DFT (r2SCAN) run on intermetallic CaLa2Y6 (space group P-1) finished: partial DOS of Ca 3d states at EF per eV and Ca atom = 0.46, partial DOS of La 5d states at EF per eV and La atom = 0.82, partial DOS of La 4f states at EF per eV and La atom = 0.11, partial DOS of Y 4d states at EF per eV and Y atom = 0.92
r2SCAN+rVV10 run on C8H8Cl4N4Pt (space group Cmce) finished: effective mass of holes in the b direction = 3.5 m_e, hole eff. mass (a direction) = 5.0 m_e, effective mass of holes in the c direction = 7.9 m_e
DFT (r2SCAN) run on ZnO2 (space group Pa-3) finished: size of the O NMR quadrupolar coupling CQ = 17.7 MHz, highest-frequency O NQR line = 5.31 MHz
r2SCAN+rVV10 shifted to the HSE06 gap run on KPbDyBr6 (space group P-31c) finished: n∞ = 1.88, electronic dielectric constant = 3.55, real refractive index (589 nm) = 1.94, long-wavelength refractive-index anisotropy = 0.050, double refraction for 589 nm light = 0.059, Abbe number = 22